Calculations on ordered CdS₀.₈₇₅Se₀.₁₂₅ (space group P3m1, #156) with r²SCAN+rVV10 yield a ΔE_f of -0.82 eV/atom.

With DFT (LDA), we obtain for In₃Ga₃Sb₂As₂P₂ (space group Cm, #8) (remark: doubtful: it includes the strain energy of another functional's geometry) a ΔE_f of -0.17 eV/atom.

With AM05, we obtain for MgRuRhSi (space group F4̄3m, #216) a ΔE_f of -0.61 eV/atom.

Calculations on ordered AlW₀.₅Mo₀.₅ (space group P4mm, #99) with PET-MAD-S 1.6 (machine-learned potential) yield a ΔE_f of -0.15 eV/atom.

With revTPSS, we obtain for Sc₂Zr₂Ag (space group I4/mmm, #139) (remark: doubtful: it includes the strain energy of another functional's geometry) a ΔE_f of -0.09 eV/atom.

Calculations on Mn4GaAl (space group Cmmm) with SCAN+rVV10 (remark: doubtful: it includes the strain energy of another functional's geometry) yield a ΔE_f of 0.00 eV/atom.

Calculations on Hg2Ga2O5 (space group R3m) with SCAN (remark: doubtful: it includes the strain energy of another functional's geometry) yield a ΔE_f of -1.11 eV/atom.

Calculations on TiPtAuZn (space group I-4m2) with DFT-PBEsol yield a ΔE_f of -0.55 eV/atom.

Calculations on Ca2SnGeP4 (space group I-4) with mBEEF yield a ΔE_f of -0.57 eV/atom.

With DFT-PBEsol, we obtain for ordered In₀.₂₅Ga₀.₇₅P₀.₅As₀.₅ (space group P3m1, #156) a ΔE_f of -0.28 eV/atom.

Calculations on NaCa₂AsO (space group P4/mmm, #123) with DFT-PBEsol yield a ΔE_f of -1.70 eV/atom.

With SOGGA11, we obtain for Rh₂AgCu₃ (space group P4/mmm, #123) a ΔE_f of 0.12 eV/atom.